DFT results

compound  symmetry  theory  formation energy from the elements [eV/atom]
CaF2HfO2  R3m  GGA-PBE  -3.57